- Mg2AgInS4 (Cm, No. 8), neutral interstitial silver, 32-atom supercell, referenced to the pure elements: GGA-PBEsol formation energy E_f 1.68 eV
- Sn4GeTe5 (C2/m, No. 12), neutral vacant tin site (site 2 of 2), 30-atom supercell, referenced to the pure elements: SevenNet-l3i5 (machine-learned potential) formation energy E_f 0.40 eV